DFT results

hydroxylated (1̄11) surface of monoclinic HfO₂ with 2.3 terminal and 2.3 bridging OH groups per nm², surface Hf atom (bonded to 7 O; 1.8 Å below the adsorbate-free surface's top heavy atom) beside reacted acetic acid (split into C2H3O2 (on Hf) and H (on O)), coverage 0.76 per nm²
functional: PBEsol ΔSCF on r2SCAN+rVV10 geometries
remark: its lab check passed, but had no case like this; other products may be lower; less sure for a transition metal in a compound
Hf 4f7/2 relative binding energy (substrate line set to zero): 0.16 eV